Simulation summary

## amorphous HfO2 with 6.7 OH per nm², reaction O-H* + ZrCl4 → O-ZrCl3* + HCl at a full inhibitor layer of (dimethylamino)trimethylsilane (bound by SiMe3(NMe2) + H* → SiC3H9* + C2H7N; 2.5 per nm²), 1.19 nm² cell
r2SCAN+rVV10 results
remark: not checked against measurements; one patch of a glass that a learned potential made
saddle-point energy relative to the isolated reactants: -0.31 eV
energy barrier with respect to the adsorbed state: 0.92 eV
ΔETS, inhibited minus uninhibited surface, each at its best site: 1.37 eV
final-state energy with products adsorbed, relative to reactants at infinite separation: -0.57 eV
net reaction energy with reactants and products at infinite separation: -0.32 eV